Computed values

NbPdAl (I4mm)
functional: r2SCAN
mean Bader effective charge Q$_B$ of Nb: 0.37 e
mean Bader effective charge Q$_B$ of Pd: -1.47 e
mean Bader effective charge Q$_B$ of Al: 1.10 e

intermetallic SrLaAuZn (P4mm)
functional: r2SCAN
mean Bader effective charge Q$_B$ of Sr: 1.30 e
mean Bader effective charge Q$_B$ of La: 1.34 e
mean Bader effective charge Q$_B$ of Au: -1.53 e
mean Bader effective charge Q$_B$ of Zn: -1.12 e

Rh3CuB2 (C2/m)
functional: r2SCAN
mean Bader effective charge Q$_B$ of Rh: -0.18 e
mean Bader effective charge Q$_B$ of Cu: 0.18 e
mean Bader effective charge Q$_B$ of B: 0.19 e

Y3Pt4Ga2 (C2/m)
functional: r2SCAN
mean Bader effective charge Q$_B$ of Y: 1.78 e
mean Bader effective charge Q$_B$ of Pt: -1.50 e
mean Bader effective charge Q$_B$ of Ga: 0.32 e

intermetallic Sc$_3$Mg$_4$Al (Immm)
functional: r2SCAN
mean Bader effective charge Q$_B$ of Sc: 1.06 e
mean Bader effective charge Q$_B$ of Mg: -0.12 e
mean Bader effective charge Q$_B$ of Al: -2.72 e

intermetallic VFe$_2$ (I4/mmm)
functional: r2SCAN
mean Bader effective charge Q$_B$ of V: 0.82 e
mean Bader effective charge Q$_B$ of Fe: -0.41 e

Ti3Sn7O20 (Cmmm)
functional: r2SCAN
mean Bader effective charge Q$_B$ of Ti: 2.41 e
mean Bader effective charge Q$_B$ of Sn: 2.62 e
mean Bader effective charge Q$_B$ of O: -1.28 e

RbP (rubidium phosphide) (Pnma)
functional: r2SCAN+rVV10
mean Bader effective charge Q$_B$ of Rb: 0.72 e
mean Bader effective charge Q$_B$ of P: -0.72 e

intermetallic La$_2$RhIr$_3$Sn$_4$ (P-4m2)
functional: r2SCAN
mean Bader effective charge Q$_B$ of La: 1.65 e
mean Bader effective charge Q$_B$ of Rh: -0.71 e
mean Bader effective charge Q$_B$ of Ir: -1.44 e
mean Bader effective charge Q$_B$ of Sn: 0.44 e

FeGaIrO$_6$ (iron gallium iridium oxide) (P-31c)
functional: r2SCAN+U
mean Bader effective charge Q$_B$ of Fe: 1.99 e
mean Bader effective charge Q$_B$ of Ga: 2.02 e
mean Bader effective charge Q$_B$ of Ir: 2.26 e
mean Bader effective charge Q$_B$ of O: -1.05 e

NaPdPu$_2$S$_4$ (sodium palladium plutonium sulfide) (Cmcm)
functional: r2SCAN
mean Bader effective charge Q$_B$ of Na: 0.89 e
mean Bader effective charge Q$_B$ of Pd: 0.00 e
mean Bader effective charge Q$_B$ of Pu: 1.81 e
mean Bader effective charge Q$_B$ of S: -1.13 e

CdFeTi(PO$_4$)$_3$ (R3c)
functional: r2SCAN+U
mean Bader effective charge Q$_B$ of Cd: 1.47 e
mean Bader effective charge Q$_B$ of Fe: 2.09 e
mean Bader effective charge Q$_B$ of Ti: 2.50 e
mean Bader effective charge Q$_B$ of P: 3.90 e
mean Bader effective charge Q$_B$ of O: -1.48 e

ordered Mg$_{0.5}$Cd$_{0.5}$Br$_2$ (R-3m)
functional: r2SCAN+rVV10
mean Bader effective charge Q$_B$ of Mg: 1.71 e
mean Bader effective charge Q$_B$ of Cd: 1.07 e
mean Bader effective charge Q$_B$ of Br: -0.70 e

BaBiF6 (R-3m)
functional: r2SCAN
mean Bader effective charge Q$_B$ of Ba: 1.78 e
mean Bader effective charge Q$_B$ of Bi: 2.54 e
mean Bader effective charge Q$_B$ of F: -0.72 e

C8H8N2OS (P-1)
functional: r2SCAN+rVV10
mean Bader effective charge Q$_B$ of C: 0.31 e
mean Bader effective charge Q$_B$ of H: 0.17 e
mean Bader effective charge Q$_B$ of O: -1.17 e
mean Bader effective charge Q$_B$ of N: -1.33 e
mean Bader effective charge Q$_B$ of S: -0.07 e

La5Fe2 (C2/c)
functional: r2SCAN
mean Bader effective charge Q$_B$ of La: 0.63 e
mean Bader effective charge Q$_B$ of Fe: -1.59 e